Calculated properties

[HSE06 on r2SCAN geometries] bulk GaN (P63mc) in which hafnium occupies 6.25% of the gallium positions (impurity density 2.7×10²¹ cm⁻³), neutral dopants in a periodic supercell, undoped r2SCAN lattice parameters, without SOC (remark: not checked against measurements): average energy of the lowest Hf d-like level in the conduction band referenced to the VBM = 5.22 eV, lower band edge of the lowest Hf d resonance in the conduction band, referenced to the valence band maximum = 5.03 eV, upper band edge of the lowest Hf d-like conduction-band state above the valence band maximum = 5.52 eV, occupation of the first Hf d level within the conduction band = 0.0 %, percentage of the lowest Hf d level in the conduction band residing on Hf = 52 %